First-principles data

the reaction 2 Ru(Me-amd)2(CO)2(g) + 3 SiH4(g) → Ru2Si3(s) + 4 CH3NCCH2(g) + 2 C2H4(g) + 4 CO(g) + 4 H2(g) + 4 NH3(g) (Me-amd: N,N'-dimethylacetamidinate) was studied in rev-vdW-DF2 (remark: this method missed its lab check, putting depositions too far uphill), where its E_elec(products) − E_elec(reactants) equals 6.24 eV, its free energy change of the reaction at 200 °C, 1 bar of each gas equals -3.42 eV, its free energy change of the reaction at 300 °C, 1 bar of each gas equals -5.29 eV and its free energy change of the reaction at 400 °C, 1 bar of each gas equals -7.15 eV.
the gas-phase dissociative ionization e⁻ + Ru(CO)2(tBu-dad) → Ru(CO)(tBu-dad)⁺ (rearranged) + CO + 2 e⁻ (tBu-dad: 1,4-di-tert-butyl-1,4-diazabutadiene) was studied in B2GP-PLYP-D3(BJ)//ωB97X-D3(BJ) (remark: not checked against measurements; a ground state's spin is unsure), where its thermochemical threshold Eth(0 K) equals 8.01 eV.